Formula; Case; Theory; Remark; net growth per cycle (GPC) of Pt at 300 °C [atoms/nm²]; net growth per cycle (GPC) of Pt at 400 °C [atoms/nm²]
Pt(CH3)2(cod)/H2O2 thermal ALD process for Pt on Pt(111); doses: 10 Pa for 2 s then 100 Pa for 10 s, with 5 s purges, cod: 1,5-cyclooctadiene; a mean-field microkinetic model on rev-vdW-DF2 (worse than guessing on published processes); "this model missed its lab check; the precursor already loosens a ligand as it lands; the model has no sink for the precursor's carbon, so any that stays limits growth; saturation is unsure, as dense layers rebuild the surface; self-limited growth"; 2.4; 2.4